{"formula": "pyridine⁺ + AlBr₃ + 2 e⁻ channel of gas-phase electron-impact ionization of AlBr₃(py)", "case": "py: pyridine", "xc": "CCSD(T)//ωB97X-D3(BJ)", "remark": "not checked against measurements", "reaction threshold energy from thermochemistry at 0 K [eV]": 10.93}
{"formula": "gas-phase dissociative ionization e⁻ + Ti(SiMe3)(OMe)3 → Ti(OMe)3⁺ + SiMe3 + 2 e⁻", "xc": "ωB97M-V//ωB97X-D3(BJ)", "remark": "not checked against measurements", "reaction threshold energy from thermochemistry at 0 K [eV]": 8.75}
{"formula": "gas-phase dissociative ionization e⁻ + SeCl(OtBu) → Se(OtBu)⁺ + Cl + 2 e⁻", "xc": "PBE0-D3(BJ)//ωB97X-D3(BJ)", "remark": "not checked against measurements", "reaction threshold energy from thermochemistry at 0 K [eV]": 10.82}
{"formula": "gas-phase ion-pair formation e⁻ + Zr(OMe)4(NCMe) → Zr(OMe)3(NCMe)⁺ + OCH3⁻ + e⁻", "case": "NCMe: acetonitrile", "xc": "B2GP-PLYP-D3(BJ)//ωB97X-D3(BJ)", "remark": "not checked against measurements", "reaction threshold energy from thermochemistry at 0 K [eV]": 7.24}
{"formula": "gas-phase dissociative electron attachment e⁻ + BMe3(thf) → BMe2(thf) + CH3⁻", "case": "thf: tetrahydrofuran", "xc": "r2SCAN-D4//ωB97X-D3(BJ)", "remark": "not checked against measurements", "reaction threshold energy from thermochemistry at 0 K [eV]": 3.98}
{"formula": "gas-phase dissociative electron attachment e⁻ + ZnH(NHtBu) → ZnH⁻ + NHtBu", "xc": "CCSD(T)//ωB97X-D3(BJ)", "remark": "not checked against measurements", "reaction threshold energy from thermochemistry at 0 K [eV]": 2.76}
{"formula": "the gas-phase ion-pair formation e⁻ + TeCl(NEt2) → Te(NEt2)⁺ + Cl⁻ + e⁻", "xc": "CCSD(T)//ωB97X-D3(BJ)", "remark": "not checked against measurements; a ground state's spin is unsure", "reaction threshold energy from thermochemistry at 0 K [eV]": 6.40}
{"formula": "the gas-phase dissociative electron attachment e⁻ + P(iPr)3 → P(iPr)2 + iPr⁻", "xc": "r2SCAN-D4//ωB97X-D3(BJ)", "remark": "not checked against measurements", "reaction threshold energy from thermochemistry at 0 K [eV]": 2.82}
{"formula": "gas-phase dissociative ionization e⁻ + ScCl2(NEtMe) → ScCl2 + NEtMe⁺ (rearranged) + 2 e⁻", "xc": "CCSD(T)//ωB97X-D3(BJ)", "remark": "not checked against measurements", "reaction threshold energy from thermochemistry at 0 K [eV]": 9.52}
{"formula": "gas-phase ion-pair formation e⁻ + Sc(NHMe)3 → Sc(NHMe)2⁺ + NHMe⁻ + e⁻", "xc": "r2SCAN-D4//ωB97X-D3(BJ)", "remark": "not checked against measurements", "reaction threshold energy from thermochemistry at 0 K [eV]": 8.92}
{"formula": "gas-phase dissociative electron attachment e⁻ + TaCl4(hfac) → TaCl4⁻ + hfac", "case": "hfac: hexafluoroacetylacetonato", "xc": "B2GP-PLYP-D3(BJ)//ωB97X-D3(BJ)", "remark": "not checked against measurements; a ground state's spin is unsure", "reaction threshold energy from thermochemistry at 0 K [eV]": 2.85}
{"formula": "gas-phase ion-pair formation e⁻ + GeMe3(dmp) → GeMe3⁻ + dmp⁺ (rearranged) + e⁻", "case": "dmp: 3-dimethylaminopropyl", "xc": "B2GP-PLYP-D3(BJ)//ωB97X-D3(BJ)", "remark": "not checked against measurements", "reaction threshold energy from thermochemistry at 0 K [eV]": 7.07}